Computed values

According to LDA, tetragonal ordered YOBr0.5I0.5 (P4mm) (remark: without LO-TO splitting) has a top zone-centre optical mode of 539 cm⁻¹.
At the r2SCAN level, a (0001) film of MoRu2 (about 13 Å thick, with Co for the outermost Ru) (remark: doubtful) shows an electron work function of 4.19 eV.